Simulation summary

According to r²SCAN-D4/SMD//B3LYP-D4, the acidic hydrolysis of the SiC or SiCO cluster model Si(OH)2F-CH2SiH3 at its Si–C bond by H3O⁺ in the aqueous phase (reactants plus 3 explicit H2O, etchant conc. 1 M, direct non-adduct route) (remark: this method missed its lab check; the change with temperature is unreliable; probably too high, as the hydronium must stay beside the bond) has a log10 of the Eyring rate per bond in s⁻¹ (80 °C, 1 mol/L of etchant) of -12.3 and a log10 of the Eyring rate per bond in s⁻¹ (160 °C, 1 mol/L of etchant) of -9.3.
According to PBE0-D3(BJ)/SMD//B3LYP-D4, the aqueous cleavage of the Si-C bond of Si(NH2)3-CH2SiH3 (a cluster model of SiCN) by acid hydrolysis with H3O⁺ (3 further explicit waters, etchant at 1 mol/L, associative path) (remark: this method missed its lab check; the change with temperature is unreliable; probably overstates the barrier, as another protonated group would leave first) has a log10 of the Eyring rate per bond in s⁻¹ (80 °C, 1 mol/L of etchant) of -7.0 and a log10 of the Eyring rate per bond in s⁻¹ (160 °C, 1 mol/L of etchant) of -3.4.
According to LC-ωPBE-D3(BJ)/SMD//B3LYP-D4, In-O bond breaking by HF(aq) in In2O3 modeled as an In(OH)2(H2O)-OIn(OH)2(H2O) cluster (1 M etchant, 3 more waters treated explicitly, bond from the metal to the incoming group forms first) (remark: this method missed its lab check; the change with temperature is unreliable; the metal has fewer neighbors than in many solids, so may react far more easily than its film; the metal may hold too few waters; ωB97M-V's barriers on metals are below measured ones; forms with a further bridge, which can be much lower, were left out) has a log10 of the Eyring rate per bond in s⁻¹ (80 °C, 1 mol/L of etchant) of 4.8.
According to ωB97M-V/C-PCM//B3LYP-D4, HF/H3PO4-induced Si–O scission in Si(OSiH3)(OH)2-OSiH3 (a cluster mimicking SiO2) in aqueous medium (3 additional explicit water molecules, 1 M preassociated etchant, associative pathway) (remark: this method missed its lab check; the change with temperature is unreliable) has a log10 of the Eyring rate per bond in s⁻¹ (80 °C, 1 mol/L of preassociated etchant) of 1.1 and a log10 of the Eyring rate per bond in s⁻¹ (160 °C, 1 mol/L of preassociated etchant) of 1.2.
According to ωB97M-V/C-PCM//B3LYP-D4, the aqueous cleavage of the Mo-O bond of MoO2(OH)-OMoO2OH (a cluster model of MoO3) by H2O2 (keeping its O-O bond) (3 further explicit waters, etchant at 1 mol/L, a path on which the metal first binds the new group) (remark: this method missed its lab check; the change with temperature is unreliable; the metal has fewer neighbors than in many solids, so may react far more easily than its film; the metal may hold too few waters; ωB97M-V's barriers on metals are below measured ones; forms with a further bridge, which can be much lower, were left out) has a log10 of the Eyring rate per bond in s⁻¹ (80 °C, 1 mol/L of etchant) of 2.9.
At the LC-ωPBE-D3(BJ)/SMD//B3LYP-D4 level, the aqueous Si(OH)3-OSi(OH)F2 + OH⁻ reaction (Si–O cleavage, SiO2 cluster model) (3 added explicit waters, c(etchant) = 1 mol/L, along the associative path) (remark: this method missed its lab check; the change with temperature is unreliable) shows a log10 of the Eyring rate per bond in s⁻¹ (80 °C, 1 mol/L of etchant) of 3.1.
At the r²SCAN-D4/SMD//B3LYP-D4 level, the aqueous oxidation of the Si-Si bond of Si(OSiH3)3-SiH3 (a cluster model of silicon under its native oxide) by HO2⁻ (explicit solvation by 3 extra waters, 1 molar etchant, oxidation in more than one elementary step) (remark: this method missed its lab check; the change with temperature is unreliable; rough, as its top isn't a saddle) shows a log10 of the Eyring rate per bond in s⁻¹ (80 °C, 1 mol/L of etchant) of 6.3.
According to r²SCAN-D4/SMD//B3LYP-D4, Y-O bond breaking by HF(aq) plus H3O⁺(aq) in Y2O3 modeled as an Y(OH)F(H2O)-OY(OH)2(H2O) cluster (microsolvated by 3 additional H2O, c(preassociated etchant) = 1 mol/L, entering ligand first adds to the metal center) (remark: this method missed its lab check; the change with temperature is unreliable; rough, as its top isn't a saddle; the metal has fewer neighbors than in many solids, so may react far more easily than its film; the metal may hold too few waters; ωB97M-V's barriers on metals are below measured ones; forms with a further bridge, which can be much lower, were left out) has a log10 of the Eyring rate per bond in s⁻¹ (80 °C, 1 mol/L of preassociated etchant) of 6.2.
At the PBE0-D3(BJ)/SMD//B3LYP-D4 level, the aqueous cleavage of the Si-O bond of Si(CH2NH2)(OH)2-OSiH3 (a cluster model of a low-k film or a silane's monolayer) by water (helped by H3PO4) (3 added explicit waters, c(etchant) = 1 mol/L, along the associative path) (remark: this method missed its lab check; the change with temperature is unreliable) shows a log10 of the Eyring rate per bond in s⁻¹ (80 °C, 1 mol/L of etchant) of 4.3 and a log10 of the Eyring rate per bond in s⁻¹ (160 °C, 1 mol/L of etchant) of 5.8.
According to PBE0-D3(BJ)/SMD//B3LYP-D4, the aqueous cleavage of the Si-Si bond of Si(SiH3)(OH)2-SiH3 (a cluster model of silicon) by F⁻ (3 further explicit waters, etchant at 1 mol/L, associative path) (remark: this method missed its lab check; the change with temperature is unreliable) has a log10 of the Eyring rate per bond in s⁻¹ (80 °C, 1 mol/L of etchant) of 4.0.
According to DLPNO-CCSD(T)/CBS//B3LYP-D4 plus ωB97M-V/SMD solvation, the aqueous-phase scission of the Si-C linkage by OH⁻ in the SiF3-CH3 cluster representing an organosilicate low-κ dielectric (2 added explicit waters, c(etchant) = 1 mol/L, along the associative path) (remark: this method missed its lab check; the change with temperature is unreliable) has a log10 of the Eyring rate per bond in s⁻¹ (80 °C, 1 mol/L of etchant) of -9.6.
At the PBE0-D3(BJ)/SMD//B3LYP-D4 level, the aqueous cleavage of the Si-O bond of SiF3-OSiH3 (a cluster model of SiO2) by OH⁻ with N(CH3)4⁺ (3 further explicit waters, etchant at 1 mol/L, its parts already together, associative path) (remark: this method missed its lab check; the change with temperature is unreliable) shows a log10 of the Eyring rate per bond in s⁻¹ (80 °C, 1 mol/L of preassociated etchant) of 2.3.
According to ωB97M-V/C-PCM//B3LYP-D4, the aqueous oxidation of the Ge-Si bond of GeH2(SiH3)-SiH3 (a cluster model of SiGe) by HO2⁻ (no further explicit waters, etchant at 1 mol/L, multistep oxidation) (remark: this method missed its lab check; the change with temperature is unreliable; with so few waters the separated reactants lie too high, so the etchant seems too reactive; ωB97M-V's barriers for Ge and SiGe are far above those from measured etch rates) has a log10 of the Eyring rate per bond in s⁻¹ (80 °C, 1 mol/L of etchant) of 7.2.
At the LC-ωPBE-D3(BJ)/SMD//B3LYP-D4 level, the aqueous WO2(OH)-OWO2OH + HF2⁻ reaction (W–O cleavage, WO3 cluster model) (1 M etchant, 3 more waters treated explicitly, bond from the metal to the incoming group forms first) (remark: this method missed its lab check; the change with temperature is unreliable; rough, as its top isn't a saddle; the metal has fewer neighbors than in many solids, so may react far more easily than its film; the metal may hold too few waters; ωB97M-V's barriers on metals are below measured ones; forms with a further bridge, which can be much lower, were left out) shows a log10 of the Eyring rate per bond in s⁻¹ (80 °C, 1 mol/L of etchant) of 7.3.
At the LC-ωPBE-D3(BJ)/SMD//B3LYP-D4 level, the oxidation of the Si-Si bond in the silicon cluster model Si(OH)3-SiH3 by aqueous H2O2/NH3 (3 extra explicit H2O, preassociated etchant at 1 mol/L, multistep oxidation) (remark: this method missed its lab check; the change with temperature is unreliable) shows a log10 of the Eyring rate per bond in s⁻¹ (80 °C, 1 mol/L of preassociated etchant) of -0.3.
According to PBE0-D3(BJ)/SMD//B3LYP-D4, the aqueous cleavage of the Hf-N bond of Hf(NH2)3-NHHf(NH2)3 (a cluster model of a nitrogen-rich nitride of Hf) by OH⁻ (hydrolytic pathway, 1 M etchant, 3 added explicit waters) (remark: this method missed its lab check; the change with temperature is unreliable; the metal has fewer neighbors than in many solids, so may react far more easily than its film; the metal may hold too few waters; ωB97M-V's barriers on metals are below measured ones; forms with a further bridge, which can be much lower, were left out) has a log10 of the Eyring rate per bond in s⁻¹ (80 °C, 1 mol/L of etchant) of 6.0.
According to LC-ωPBE-D3(BJ)/SMD//B3LYP-D4, the aqueous cleavage of the In-O bond of In(OH)2(H2O)-OGa(OH)2(H2O) (a cluster model of an oxide of In, Ga, Zn or Sn, such as IGZO or ITO) by HCl (microsolvated by 3 additional H2O, c(preassociated etchant) = 1 mol/L, entering ligand first adds to the metal center) (remark: this method missed its lab check; the change with temperature is unreliable; the metal has fewer neighbors than in many solids, so may react far more easily than its film; the metal may hold too few waters; ωB97M-V's barriers on metals are below measured ones; forms with a further bridge, which can be much lower, were left out) has a log10 of the Eyring rate per bond in s⁻¹ (80 °C, 1 mol/L of preassociated etchant) of 6.8.
According to LC-ωPBE-D3(BJ)/SMD//B3LYP-D4, aqueous Ge-H hydrolysis of the SiGe model cluster Ge(SiH3)2F-H by H2O (neat H₂O, associative path, 3 added explicit H₂O) (remark: this method missed its lab check; the change with temperature is unreliable; ωB97M-V's barriers for Ge and SiGe are far above those from measured etch rates) has a log10 of the Eyring rate per bond in s⁻¹ (80 °C, in pure water) of -8.4 and a log10 of the Eyring rate per bond in s⁻¹ (160 °C, in pure water) of -6.0.
According to PBE0-D3(BJ)/SMD//B3LYP-D4, the scission of the Si-N bond of Si(OH)3-NHSiH3 (a Si3N4 model cluster) by HF2⁻ in aqueous solution (3 added explicit waters, c(etchant) = 1 mol/L, along the associative path) (remark: this method missed its lab check; the change with temperature is unreliable; ωB97M-V's Si-N barriers are far below those from measured etch rates) has a log10 of the Eyring rate per bond in s⁻¹ (80 °C, 1 mol/L of etchant) of 3.0.
At the r²SCAN-D4/SMD//B3LYP-D4 level, the aqueous Sn(OH)3-OSn(OH)3 + HF2⁻ reaction (Sn–O cleavage, SnO2 cluster model) (1 M etchant, 3 more waters treated explicitly, bond from the metal to the incoming group forms first) (remark: this method missed its lab check; the change with temperature is unreliable; the metal has fewer neighbors than in many solids, so may react far more easily than its film; the metal may hold too few waters; ωB97M-V's barriers on metals are below measured ones; forms with a further bridge, which can be much lower, were left out) shows a log10 of the Eyring rate per bond in s⁻¹ (80 °C, 1 mol/L of etchant) of 6.2.
At the ωB97M-V/C-PCM//B3LYP-D4 level, the aqueous cleavage of the Ga-O bond of Ga(OH)2(H2O)-OGa(OH)2(H2O) (a cluster model of Ga2O3) by acid hydrolysis with H3O⁺ (3 further explicit waters, etchant at 1 mol/L, hydrolysis) (remark: this method missed its lab check; the change with temperature is unreliable; the metal has fewer neighbors than in many solids, so may react far more easily than its film; the metal may hold too few waters; ωB97M-V's barriers on metals are below measured ones; forms with a further bridge, which can be much lower, were left out) shows a log10 of the Eyring rate per bond in s⁻¹ (80 °C, 1 mol/L of etchant) of 8.4 and a log10 of the Eyring rate per bond in s⁻¹ (160 °C, 1 mol/L of etchant) of 7.1.
At the r²SCAN-D4/SMD//B3LYP-D4 level, the aqueous cleavage of the Ge-Ge bond of GeH2(GeH3)-GeH3 (a cluster model of germanium) by water (helped by ethylenediamine) (3 further explicit waters, etchant at 1 mol/L, direct path with no adduct) (remark: this method missed its lab check; the change with temperature is unreliable; ωB97M-V's barriers for Ge and SiGe are far above those from measured etch rates) shows a log10 of the Eyring rate per bond in s⁻¹ (80 °C, 1 mol/L of etchant) of -6.2.
At the LC-ωPBE-D3(BJ)/SMD//B3LYP-D4 level, the SiON wet-etch step in which OH⁻ cleaves the Si-N bond of the model cluster Si(OSiH3)(NH2)2-NHSiH3 in water (3 added explicit waters, c(etchant) = 1 mol/L, along the associative path) (remark: this method missed its lab check; the change with temperature is unreliable; ωB97M-V's Si-N barriers are far below those from measured etch rates) shows a log10 of the Eyring rate per bond in s⁻¹ (80 °C, 1 mol/L of etchant) of 2.1.
At the PBE0-D3(BJ)/SMD//B3LYP-D4 level, GeH(GeH3)(SiH3)–SiH3 + H2O (aqueous Ge–Si cleavage, SiGe cluster model) (direct reaction in pure water with 3 more waters included explicitly, no intermediate adduct) (remark: this method missed its lab check; the change with temperature is unreliable; ωB97M-V's barriers for Ge and SiGe are far above those from measured etch rates) shows a log10 of the Eyring rate per bond in s⁻¹ (80 °C, in pure water) of -17.6 and a log10 of the Eyring rate per bond in s⁻¹ (160 °C, in pure water) of -13.3.